Simulation summary

amorphous InGaZnO4 (cooled at 270 K/ps), In atom (neighbours O at 2.11, 2.16, 2.21 and 2.23 Å; nearest metal Zn at 2.86 Å; 3.44 Å from the defect) with the most spin in its sphere at an O vacancy holding one H (charge 0; as H on metal; the missing O was bonded to 1 In and 2 Ga; nearest metals Ga at 1.7 Å, Ga at 1.7 Å, Zn at 2.9 Å, In at 3.4 Å and Zn at 3.5 Å)
functional: HSE06 on r2SCAN geometries
remark: not checked against measurements; a learned potential made the glass; this method's Ga and In couplings were 30 to 70% too small in two measured radicals; the isotropic part lacks core polarization; this form is never the stable one in HSE06
A_iso(¹¹⁵In): 4028 MHz
principal hyperfine parameter Aii of ¹¹⁵In (smallest in magnitude): 3941 MHz
intermediate-magnitude principal value of the ¹¹⁵In hyperfine tensor: 3944 MHz
principal value of A(¹¹⁵In) with the largest magnitude: 4200 MHz